Compound & Space group & Case & Method & Result \\
\hline
Ba2UZnO6 & Fm-3m & +4.5% biaxial strain in the (001) plane, other dimensions held & r²SCAN & ⟨d_NN⟩ 2.269 Å; shortest bond length from Zn to its first coordination sphere 2.060 Å; distance from zinc to the furthest atom in its first coordination sphere 2.301 Å \\
Pt6MnLi5 & No. 71 & same cell size and shape as Mg5MnPt6 & r²SCAN & ⟨d_NN⟩ 2.703 Å; mean Li-site bond distance (CN = 12) 2.812 Å \\
FeS2I & No. 12 & +4.5% (001) biaxial strain, out-of-plane dimension fixed & PBEsol & ⟨d_NN⟩ 2.418 Å; shortest bond length from Fe to its first coordination sphere 2.322 Å; distance from iron to the furthest atom in its first coordination sphere 2.324 Å \\
MgPd2Y3 & No. 123 & same cell size and shape as Y3Pd2Al & r²SCAN & ⟨d_NN⟩ 3.021 Å; mean Mg-site bond distance (CN = 14) 3.374 Å \\
alpha-elemental nitrogen & No. 205 & -3.6% strain along [110], no Poisson relaxation & rev-vdW-DF2 & ⟨d_NN⟩ 1.111 Å; shortest bond length from N to its first coordination sphere 1.111 Å; distance from nitrogen to the furthest atom in its first coordination sphere 1.111 Å \\
Ni3Rh3Fe & No. 107 & same cell size and shape as FeCo3Ni3 & PBEsol & ⟨d_NN⟩ 2.408 Å; mean Rh-site bond distance (CN = 12) 2.496 Å \\
Cu7W & No. 225 & same cell size and shape as WCo7 & PBEsol & ⟨d_NN⟩ 2.487 Å; mean Cu-site bond distance (CN = 12) 2.487 Å \\
Y8Te3 & No. 12 & +2% (100) biaxial strain, out-of-plane dimension fixed & r²SCAN & ⟨d_NN⟩ 3.197 Å; shortest bond length from Y to its first coordination sphere 3.133 Å; distance from yttrium to the furthest atom in its first coordination sphere 4.190 Å \\
AlGa3As3Sb & No. 160 & +2.4% (0001) biaxial strain, out-of-plane dimension fixed & HSE06 & ⟨d_NN⟩ 2.503 Å; shortest bond length from Al to its first coordination sphere 2.537 Å; distance from aluminum to the furthest atom in its first coordination sphere 2.684 Å \\
MgSc2GeN4 & I-42m & -1.5% uniaxial strain along [100], other dimensions held & HSE06 & ⟨d_NN⟩ 1.957 Å; shortest bond length from Ge to its first coordination sphere 1.875 Å; distance from germanium to the furthest atom in its first coordination sphere 1.875 Å \\
MnBaSb2 & No. 129 & same cell size and shape as SrMnSb2 & r²SCAN & ⟨d_NN⟩ 3.009 Å; mean Ba-site bond distance (CN = 12) 3.604 Å \\
Y4CuAg3Te8 & No. 81 & same cell size and shape as Ag3CuIn4Te8 & r²SCAN & ⟨d_NN⟩ 2.711 Å; mean Y-site bond distance (CN = 4) 2.892 Å \\
tetragonal IrTi & - & shear strain of +5.4% between the [001] and [100] directions & r²SCAN & ⟨d_NN⟩ 2.652 Å; shortest bond length from Ir to its first coordination sphere 2.652 Å; distance from iridium to the furthest atom in its first coordination sphere 2.921 Å \\
AlIn6Sb7 & No. 160 & +1.5% strain along [1-100], no Poisson relaxation & r²SCAN & ⟨d_NN⟩ 2.811 Å; shortest bond length from In to its first coordination sphere 2.837 Å; distance from indium to the furthest atom in its first coordination sphere 2.857 Å \\
C6Cl4S4 & P21/c & +2.4% uniaxial strain along [001], other dimensions held & r2SCAN+D3(BJ) & ⟨d_NN⟩ 1.562 Å; shortest bond length from S to its first coordination sphere 1.745 Å; distance from sulfur to the furthest atom in its first coordination sphere 1.759 Å \\
Al2B4N3As3 & No. 38 & same cell size and shape as Ga2B4N3As3 & r2SCAN+D3(BJ) & ⟨d_NN⟩ 1.706 Å; mean first-shell distance at the Al site 1.791 Å \\
orthorhombic tungstia & No. 60 & -3% (001) biaxial strain, out-of-plane dimension fixed & HSE06 & ⟨d_NN⟩ 1.777 Å; shortest bond length from W to its first coordination sphere 1.765 Å; distance from tungsten to the furthest atom in its first coordination sphere 2.081 Å \\
GaTiMoC & No. 164 & same cell size and shape as MoCrGaC & r²SCAN & ⟨d_NN⟩ 2.210 Å; mean Ti-site bond distance (CN = 3) 2.047 Å \\
W2C & P-31m & +2% biaxial strain in the (11-20) plane, other dimensions held & r²SCAN & ⟨d_NN⟩ 2.126 Å; shortest bond length from C to its first coordination sphere 2.114 Å; distance from carbon to the furthest atom in its first coordination sphere 2.154 Å \\
V2SnHf2S10 & No. 164 & same cell size and shape as Hf2SnV2Se10 & r2SCAN+rVV10 & ⟨d_NN⟩ 2.518 Å; mean S-site bond distance (CN = 3) 2.519 Å \\
C14H12N2O4 & No. 2 & +1.6% (001) biaxial strain, out-of-plane dimension fixed & HSE06+D3 & ⟨d_NN⟩ 1.130 Å; shortest bond length from O to its first coordination sphere 1.038 Å; distance from oxygen to the furthest atom in its first coordination sphere 1.224 Å \\
Ti2ZrSe6 & No. 162 & same cell size and shape as ZrSn2Se6 & r2SCAN+D3(BJ) & ⟨d_NN⟩ 2.625 Å; mean Ti-site bond distance (CN = 6) 2.613 Å \\
Ca3Sc2O6 & I4/mmm & on the lattice of Ca3Al2O6 & HSE06 & ⟨d_NN⟩ 1.983 Å; mean Sc-site bond distance (CN = 5) 1.903 Å \\
Al7CoTa2Ti2 & No. 44 & -1.5% (001) biaxial strain, out-of-plane dimension fixed & PBEsol & ⟨d_NN⟩ 2.665 Å; shortest bond length from Co to its first coordination sphere 2.567 Å; distance from cobalt to the furthest atom in its first coordination sphere 2.739 Å \\
Ga5InP2Sb4 & No. 156 & +1.5% (0001) biaxial strain, out-of-plane dimension fixed & r²SCAN & ⟨d_NN⟩ 2.560 Å; shortest bond length from P to its first coordination sphere 2.384 Å; distance from phosphorus to the furthest atom in its first coordination sphere 2.563 Å \\
Pt2IrSi4 & No. 12 & same cell size and shape as IrPt2Ge4 & r²SCAN & ⟨d_NN⟩ 2.478 Å; mean Si-site bond distance (CN = 5) 2.537 Å \\
Ru2PtCoSi5 & No. 156 & same cell size and shape as CoPtNi2Si5 & r²SCAN & ⟨d_NN⟩ 2.278 Å; mean Ru-site bond distance (CN = 8) 2.392 Å \\
Al2In4PSb5 & No. 156 & same cell size and shape as Ga4Al2PSb5 & r²SCAN & ⟨d_NN⟩ 2.587 Å; mean In-site bond distance (CN = 4) 2.661 Å \\
Sn2AlNi9 & No. 123 & same cell size and shape as Pt9AlSn2 & r²SCAN & ⟨d_NN⟩ 2.731 Å; mean Ni-site bond distance (CN = 12) 2.820 Å \\
Ga6NiSr & No. 123 & same cell size and shape as CaNiGa6 & PBEsol & ⟨d_NN⟩ 2.542 Å; mean Sr-site bond distance (CN = 16) 3.305 Å \\
rhombohedral tetraaluminium tricarbide & - & shear strain of +2.25% between the [0001] and [11-20] directions & HSE06 & ⟨d_NN⟩ 1.957 Å; shortest bond length from C to its first coordination sphere 1.913 Å; distance from carbon to the furthest atom in its first coordination sphere 2.181 Å \\
C14H10N4O4 & No. 2 & -2.4% strain along [100], no Poisson relaxation & r2SCAN+D3(BJ) & ⟨d_NN⟩ 1.139 Å; shortest bond length from C to its first coordination sphere 1.079 Å; distance from carbon to the furthest atom in its first coordination sphere 1.424 Å \\